First-principles data

* orthorhombic Sn<sub>4</sub>CaSe<sub>5</sub> (space group Immm), mobile holes (h⁺): HSE06+SOC Seebeck coefficient at 900 K (doping 1e+18 per cm³) 69 μV/K, Seebeck coefficient at 900 K (doping 1e+19 per cm³) 177 μV/K, Seebeck coefficient at 900 K (doping 1e+20 per cm³) 153 μV/K
* monoclinic lanthanum indium oxide (space group P2<sub>1</sub>/m), at T = 300 K: r2SCAN frequency below which heat is carried (50%) 52 cm-1, frequency below which heat is carried (90%) 150 cm-1
* rhombohedral Mg<sub>2</sub>BaLi<sub>2</sub>Si<sub>2</sub> (space group R-3m), Mg 2p3/2 core level: HSE06 (remark: The crystal has few states at the Fermi level, so the lifted electron may raise that level in the supercell, and the energy with it. In r2SCAN such crystals' lines lay up to 0.8 eV above those with the electron taken out) binding energy from the Fermi level 49.88 eV
* rhombohedral LiC<sub>3</sub>O<sub>3</sub>N<sub>3</sub>H<sub>3</sub>Cl (space group R3m): r2SCAN+rVV10 (remark: has imaginary modes) most imaginary phonon frequency -30 cm-1, highest phonon frequency 3223 cm-1
* rhombohedral BOYS (space group R-3), conduction-band electrons: r2SCAN+SOC Seebeck coefficient at 600 K (doping 1e+18 per cm³) -510 μV/K, Seebeck coefficient at 600 K (doping 1e+19 per cm³) -314 μV/K, Seebeck coefficient at 600 K (doping 1e+20 per cm³) -136 μV/K, Seebeck coefficient at 600 K (doping 1e+21 per cm³) -29 μV/K
* tetragonal BeSiP<sub>2</sub> (space group I-42d): r2SCAN highest phonon frequency 617 cm-1, highest longitudinal phonon frequency at gamma 617 cm-1, mean phonon frequency 382 cm-1, Debye temperature of the mean phonon frequency 733 K, widest phonon gap 56 cm-1, zero point energy 71.0 meV/atom
* K2Zr(NH2)6 (space group R-3c): r2SCAN strongest infrared line 436 cm-1, strongest infrared line's intensity 858 km/mol, total infrared intensity 6654 km/mol, highest polar longitudinal frequency 3519 cm-1
* tetragonal Ga<sub>2</sub>BiSe<sub>4</sub> (space group P4/nnc), at T = 600 K: r2SCAN+rVV10 median speed (heat carriers along the worst direction) 1.2 km/s, median lifetime (heat carriers along the worst direction) 25 ps
* CaZrF6 (space group Cmme): r2SCAN nearest neighbours (Zr–F) 2.02 Å, nearest neighbours (Ca–F) 2.30 Å
* strontium sulfoapatite (Sr<sub>10</sub>P<sub>6</sub>O<sub>24</sub>S): r2SCAN vibrational free energy (50 K) 77 meV/atom, vibrational free energy (100 K) 74 meV/atom, vibrational free energy (200 K) 63 meV/atom, vibrational free energy (298 K) 44 meV/atom, vibrational free energy (600 K) -47 meV/atom, vibrational free energy (1000 K) -220 meV/atom
* rock-salt CaS (space group Fm-3m): r2SCAN static dielectric constant 10.8 [experiment: static permittivity = 9.3]
* monoclinic InSbS<sub>3</sub> (space group C2/m): r2SCAN+rVV10 (remark: has imaginary modes) most imaginary phonon frequency -62 cm-1, highest phonon frequency 329 cm-1, highest longitudinal phonon frequency at gamma 324 cm-1